{"compound": "atomic Cu adsorbed on Al-terminated θ-CuAl2(001) precovered with 8.2 Cl per nm²", "system": "lateral cell area: 1.46 nm²", "method": "rev-vdW-DF2", "remark": "this method missed its lab check on clean surfaces; the surface itself rearranges; an adsorbed atom has sunk below the surface", "E_f vs. bulk Cu [eV]": -0.44, "ΔE_ads relative to the clean surface (positive = weaker adsorption) [eV]": -0.84}
{"compound": "NH2 adsorbed on the Ru(0001) surface precovered with 7.9 × 10^14 O atoms/cm²", "system": "lateral cell area: 1.02 nm²", "method": "optB88-vdW//rev-vdW-DF2", "remark": "the same calculation in rev-vdW-DF2 missed its lab check on clean surfaces", "energy of formation from NH3(g) and H2(g) [eV]": -0.43, "ΔE_ads relative to the clean surface (positive = weaker adsorption) [eV]": 0.30}
{"compound": "CHCHC adsorbed on Rh(111) precovered with 4.0 CH3C per nm²", "system": "1.01 nm² cell", "method": "optB88-vdW//rev-vdW-DF2", "remark": "the same calculation in rev-vdW-DF2 missed its lab check on clean surfaces", "energy of formation from CH4(g) and H2(g) [eV]": 3.42, "ΔE_ads relative to the clean surface (positive = weaker adsorption) [eV]": 0.20}
{"compound": "SiOCH(CH2N(CH3)2)(CH3) adsorbed on a silicon-terminated NiSi2(111) slab", "method": "optB88-vdW//rev-vdW-DF2", "remark": "the same calculation in rev-vdW-DF2 missed its lab check", "ΔE_form against gas-phase CH4, NH3, H2O, SiH4 and H2 [eV]": 3.01}
{"compound": "adsorbed H atom on Ni/Si-terminated NiSi(111) in the presence of preadsorbed Si (13.0 atoms nm⁻²)", "system": "lateral cell area: 1.16 nm²", "method": "RPBE//rev-vdW-DF2", "remark": "the same calculation in rev-vdW-DF2 missed its lab check on clean surfaces", "formation energy w.r.t. H2 gas [eV]": -0.32, "ΔE_ads relative to the clean surface (positive = weaker adsorption) [eV]": 0.21}
{"compound": "self-trapped holes (a peroxide at charge +2) in amorphous In2O3", "system": "on atoms within a few Å of an O site at the top of the valence band, originally bonded to In at 2.06 Å, In at 2.12 Å, In at 2.35 Å, Fermi level at the conduction band minimum, against the perfect film", "method": "HISS", "remark": "a learned potential made the glass; not checked against measurements, and a related check on crystals missed; one site in one model", "E_f (q = +2) [eV]": 2.29}
{"compound": "CH2CHC on Mo(321)", "method": "rev-vdW-DF2", "remark": "this method missed its lab check", "energy of formation from CH4(g) and H2(g) [eV]": 1.49}
{"compound": "CH2N(CH2)CHCH* on the Ni-terminated δ-Ni2Si(100) surface (axes b < a < c)", "method": "optB88-vdW//rev-vdW-DF2", "remark": "the same calculation in rev-vdW-DF2 missed its lab check", "energy of formation from CH4(g), NH3(g) and H2(g) [eV]": 4.60}
{"compound": "Co(cyclo[C(CHCH3)CHCHCHCH])(EtCp) adsorbed on Si-terminated CoSi2(111) precovered with 16.1 Si per nm²", "system": "1.49 nm² cell", "method": "r2SCAN+rVV10//rev-vdW-DF2", "remark": "the same calculation in rev-vdW-DF2 missed its lab check on clean surfaces", "formation energy relative to Co(s), CH4(g) and H2(g) [eV]": 14.65, "ΔE_ads relative to the clean surface (positive = weaker adsorption) [eV]": -0.07}
{"compound": "Co/Si-terminated CoSi(100) with adsorbed CH3CH", "method": "optB88-vdW//rev-vdW-DF2", "remark": "the same calculation in rev-vdW-DF2 missed its lab check", "energy of formation from CH4(g) and H2(g) [eV]": 1.32}
{"compound": "O_i near the a-HfO2/a-SiO2 interface", "system": "depth of 0.3 Å in amorphous HfO2 from interface 2, 2 O neighbor(s) in charge state +2, 1 Hf and 1 Si neighbor(s) in charge state -2, EF = E_VBM of a-HfO2, referenced to molecular O2", "method": "HSE06", "remark": "one site in one model; includes a wider rearrangement of the stack; not converged with the cell's size; its depth differs with its charge; not checked against measurements", "E_f (q = -2) [eV]": 3.95}
{"compound": "N(CH3)2 adsorbed on Si-terminated tetragonal MoSi2(112) precovered with 1.6 N(CH3)2 per nm²", "system": "lateral cell area: 1.24 nm²", "method": "optB88-vdW//rev-vdW-DF2", "remark": "the same calculation in rev-vdW-DF2 missed its lab check on clean surfaces", "energy of formation from CH4(g), NH3(g) and H2(g) [eV]": 0.64, "ΔE_ads relative to the clean surface (positive = weaker adsorption) [eV]": 0.10}